DFT results

ordered Sn0.5Si0.5O2 (Cmmm), neutral vacant tin site, calculated in a cell of 24 atoms by r2SCAN+D3(BJ) (remark: doubtful: the moment doesn't fit the electron count, so bands are partly filled on this k-mesh) -> net spin moment of the cell 1.839 μB, largest spin moment on one atom 0.230 μB
spinel Lu2CdS4, neutral vacant lutetium site, calculated in a cell of 28 atoms by PBE (remark: doubtful: the moment doesn't fit the electron count, so bands are partly filled on this k-mesh) -> net spin moment of the cell 2.202 μB, largest spin moment on one atom 0.233 μB
BiTeI (P63mc), S substituting for I, 1 in 8 by PBE+D3(BJ) (remark: doubtful: the moment doesn't fit the electron count, so bands are partly filled on this k-mesh) -> net spin moment of the cell 0.889 μB, largest spin moment on one atom 0.161 μB
ordered W0.75Mo0.25O3 (P4mm), vanadium incorporated on the tungsten sublattice (site 3 of 3), 1 out of 6 by PBEsol (remark: doubtful: the moment doesn't fit the electron count, so bands are partly filled on this k-mesh) -> net spin moment of the cell 0.555 μB, largest spin moment on one atom 0.059 μB
InGa5P2As4 (P3m1), germanium incorporated on the gallium sublattice (site 5 of 5), 1 out of 15 by PBEsol (remark: doubtful) -> net spin moment of the cell 0.047 μB, largest spin moment on one atom 0.006 μB
ordered Hf0.5Ti0.5O2 (P2_1), niobium incorporated on the titanium sublattice, Nb doping level: 12.5% by r2SCAN -> net spin moment of the cell 1 μB, largest spin moment on one atom 0.167 μB
ordered Cd0.5Zn0.5C2N2S2 (I-4), neutral vacant nitrogen site, calculated in a cell of 28 atoms by PBE -> net spin moment of the cell 1 μB, largest spin moment on one atom 0.716 μB
cubic BaSnO3, neutral vacant barium site, calculated in a cell of 35 atoms by LDA (remark: doubtful: the moment doesn't fit the electron count, so bands are partly filled on this k-mesh) -> net spin moment of the cell 1.593 μB, largest spin moment on one atom 0.086 μB
InAl2N3 (Cmc2_1), neutral vacant aluminum site (site 1 of 2), calculated in a cell of 24 atoms by mBJ -> net spin moment of the cell 3 μB, largest spin moment on one atom 0.578 μB
Li2VAlO4 (P2/m), gallium incorporated on the aluminum sublattice, 1 out of 4 by PBE -> net spin moment of the cell 8.002 μB, largest spin moment on one atom 1.798 μB
zincblende BN, oxygen incorporated on the nitrogen sublattice, 1 out of 27 by r2SCAN+D4 (remark: doubtful) -> net spin moment of the cell 0.156 μB, largest spin moment on one atom 0.007 μB
HfGe2SiO8 (Pmmm), Ga substituting for Ge (site 1 of 2), 1 in 6 by TPSS (remark: doubtful: the moment doesn't fit the electron count, so bands are partly filled on this k-mesh) -> net spin moment of the cell 0.863 μB, largest spin moment on one atom 0.087 μB